Computed values

Within SevenNet-l3i5 (machine-learned potential), Ag6GeSO8 in I41/amd (+1% biaxial strain in the (001) plane) is found to have a strain-induced change in total energy of 0.521 meV per atom and a mean in-plane stress σ_∥ (positive = tensile) of 0.557 GPa.